First-principles data

* (NO)(BF4) [Cm]: optB86b-vdW formation energy per atom -1.97 eV per atom
* hexagonal Sc$_{6}$OsBi$_{2}$ [P$\bar{6}$2m]: r²SCAN formation energy per atom -0.61 eV per atom
* rhombohedral BaAu$_{4}$Sb$_{2}$ [R$\bar{3}$m]: r2SCAN+rVV10 formation energy per atom -0.38 eV per atom
* tetragonal Tl$_{2}$CdSiSe$_{4}$ [I$\bar{4}$2m]: r2SCAN+rVV10 formation energy per atom -0.60 eV per atom